{"formula": "4-atom In cluster on bare NiSi(010), in the setting Pnma, whose b is the shortest axis", "case": "minimum-energy piled-up or vertical arrangement", "xc": "r2SCAN+rVV10", "remark": "the thin slab distorts; the surface is metastable, as it has a lower form", "shortest In-In distance within the cluster [Å]": 2.93, "shortest distance to a surface Ni atom [Å]": 2.52, "net Bader charge on the cluster [e]": 1.02, "net Hirshfeld spin moment on the cluster [μB]": 0.0, "adhesion energy against the free cluster frozen in this shape (positive if bound) [eV]": 7.48}
{"formula": "In_6 cluster on α-Al2O3(0001) hydroxylated with 15.3 bridging OH per nm²", "case": "lowest in energy among the flat-lying isomers", "xc": "r2SCAN+rVV10", "remark": "the flat form isn't level", "shortest In-In distance within the cluster [Å]": 2.82, "shortest distance to a surface O atom [Å]": 2.56, "net Bader charge on the cluster [e]": 0.24, "net Hirshfeld spin moment on the cluster [μB]": 0.0, "adhesion energy against the free cluster frozen in this shape (positive if bound) [eV]": 2.13}
{"formula": "In5 cluster on H-terminated Si(111) (one H per top Si atom)", "case": "lowest in energy among the flat-lying isomers", "xc": "r2SCAN+rVV10", "remark": "the flat form may be barely stable, or a saddle", "shortest In-In distance within the cluster [Å]": 2.84, "shortest distance to a surface H atom [Å]": 2.39, "net Bader charge on the cluster [e]": 0.29, "net Hirshfeld spin moment on the cluster [μB]": 0.9, "adhesion energy against the free cluster frozen in this shape (positive if bound) [eV]": 0.77}
{"formula": "cluster of 3 In atoms on Ru(0001) precovered with 0.25 ML of O at hcp sites in a (2×2) pattern", "case": "lowest in energy among the flat-lying isomers", "xc": "r2SCAN+rVV10", "remark": "the slab's magnetism may be an artefact", "shortest In-In distance within the cluster [Å]": 3.26, "shortest distance to a surface Ru atom [Å]": 2.73, "net Bader charge on the cluster [e]": 1.18, "net Hirshfeld spin moment on the cluster [μB]": 0.0, "adhesion energy against the free cluster frozen in this shape (positive if bound) [eV]": 6.83}